First-principles data

Calculations on weberite-type Ca2Sb2O7 with r2SCAN yield a main Raman peak position of 624 cm^-1, a percent area of the most intense Raman band of 44, a Raman efficiency of the strongest peak of 160 ×10⁻⁹ per cm per sr, a combined scattering efficiency of all Raman-active modes of 370 ×10⁻⁹ per cm per sr and a mean ε∞ of 3.65.
With r2SCAN, we obtain for SrMg2V2O8 (I41cd) a main Raman peak position of 901 cm^-1, a percent area of the most intense Raman band of 22, a Raman efficiency of the strongest peak of 120 ×10⁻⁹ per cm per sr, a combined scattering efficiency of all Raman-active modes of 550 ×10⁻⁹ per cm per sr and a mean ε∞ of 3.55.
Calculations on CaLa2B10O19 (C2) with r2SCAN yield a main Raman peak position of 119 cm^-1, a percent area of the most intense Raman band of 8, a Raman efficiency of the strongest peak of 7.6 ×10⁻⁹ per cm per sr, a combined scattering efficiency of all Raman-active modes of 96 ×10⁻⁹ per cm per sr and a mean ε∞ of 2.96.
Calculations on BaGa2Se4 (I422) with r²SCAN+rVV10 and r²SCAN yield a main Raman peak position of 205 cm^-1, a percent area of the most intense Raman band of 51, a Raman efficiency of the strongest peak of 2700 ×10⁻⁹ per cm per sr, a combined scattering efficiency of all Raman-active modes of 5200 ×10⁻⁹ per cm per sr and a mean ε∞ of 5.56.
With r2SCAN, we obtain for CdZnGe2P4 (I-4) a main Raman peak position of 308 cm^-1, a percent area of the most intense Raman band of 29, a Raman efficiency of the strongest peak of 2300 ×10⁻⁹ per cm per sr, a combined scattering efficiency of all Raman-active modes of 8000 ×10⁻⁹ per cm per sr and a mean ε∞ of 10.80.
Calculations on AgBS2 (R3c) with r2SCAN yield a main Raman peak position of 66 cm^-1, a percent area of the most intense Raman band of 18, a Raman efficiency of the strongest peak of 300 ×10⁻⁹ per cm per sr, a combined scattering efficiency of all Raman-active modes of 1700 ×10⁻⁹ per cm per sr and a mean ε∞ of 5.10.
Calculations on Ba(PF6)2 (P-4m2) with r²SCAN+rVV10 and r²SCAN yield a main Raman peak position of 713 cm^-1, a percent area of the most intense Raman band of 54, a Raman efficiency of the strongest peak of 23 ×10⁻⁹ per cm per sr, a combined scattering efficiency of all Raman-active modes of 43 ×10⁻⁹ per cm per sr and a mean ε∞ of 1.83.
With r2SCAN, we obtain for La2O2(SeO3) (Pc) a main Raman peak position of 820 cm^-1, a percent area of the most intense Raman band of 17, a Raman efficiency of the strongest peak of 160 ×10⁻⁹ per cm per sr, a combined scattering efficiency of all Raman-active modes of 950 ×10⁻⁹ per cm per sr and a mean ε∞ of 3.67.
Calculations on Sr2In2O5 (C2/m) with r2SCAN yield a main Raman peak position of 519 cm^-1, a percent area of the most intense Raman band of 42, a Raman efficiency of the strongest peak of 93 ×10⁻⁹ per cm per sr, a combined scattering efficiency of all Raman-active modes of 220 ×10⁻⁹ per cm per sr and a mean ε∞ of 4.02.
With r2SCAN, we obtain for Al2Sn2S5 (Pna21) a main Raman peak position of 56 cm^-1, a percent area of the most intense Raman band of 10, a Raman efficiency of the strongest peak of 1700 ×10⁻⁹ per cm per sr, a combined scattering efficiency of all Raman-active modes of 17000 ×10⁻⁹ per cm per sr and a mean ε∞ of 6.81.
With r2SCAN, we obtain for MgZnO2 (Pna21) a main Raman peak position of 429 cm^-1, a percent area of the most intense Raman band of 19, a Raman efficiency of the strongest peak of 7.2 ×10⁻⁹ per cm per sr, a combined scattering efficiency of all Raman-active modes of 39 ×10⁻⁹ per cm per sr and a mean ε∞ of 3.38.
Calculations on Heusler Ni2ZrIn (Fm-3m) with r2SCAN yield a main Raman peak position of 89 cm^-1.
With r²SCAN+rVV10 and r²SCAN, we obtain for SrAu2GeSe2S2 (C2) a main Raman peak position of 236 cm^-1, a percent area of the most intense Raman band of 30, a Raman efficiency of the strongest peak of 4100 ×10⁻⁹ per cm per sr, a combined scattering efficiency of all Raman-active modes of 14000 ×10⁻⁹ per cm per sr and a mean ε∞ of 6.76.
With r2SCAN, we obtain for NaCu2NbS4 (Ama2) a main Raman peak position of 401 cm^-1, a percent area of the most intense Raman band of 17, a Raman efficiency of the strongest peak of 540 ×10⁻⁹ per cm per sr, a combined scattering efficiency of all Raman-active modes of 3100 ×10⁻⁹ per cm per sr and a mean ε∞ of 4.80.
With r2SCAN, we obtain for Pb3Ga3Ge2SbO14 (P321) a main Raman peak position of 776 cm^-1, a percent area of the most intense Raman band of 10, a Raman efficiency of the strongest peak of 55 ×10⁻⁹ per cm per sr, a combined scattering efficiency of all Raman-active modes of 530 ×10⁻⁹ per cm per sr and a mean ε∞ of 4.12.
Calculations on Cu2InBS4 (I-4) with r2SCAN yield a main Raman peak position of 325 cm^-1, a percent area of the most intense Raman band of 49, a Raman efficiency of the strongest peak of 4400 ×10⁻⁹ per cm per sr, a combined scattering efficiency of all Raman-active modes of 9000 ×10⁻⁹ per cm per sr and a mean ε∞ of 7.72.